Q: What does r²SCAN give for an O atom (bonded to 3 In and 1 Zn; 3.17 Å from the defect) at an O vacancy (charge 0; the missing O was bonded to 1 In and 2 Ga; nearest metals Ga at 1.9 Å, In at 2.2 Å, Ga at 3.0 Å, In at 3.0 Å and Zn at 3.5 Å) in a-InGaZnO4 (remark: not checked against measurements; a learned potential made the glass; includes a lasting rearrangement of the glass; with the core hole its sign may differ)?
A: The initial-state O 1s core-level binding energy shift relative to the O average in the defect-free film is 0.20 eV and the initial-state ΔBE(O 1s) vs. the same atom without the defect is -0.06 eV.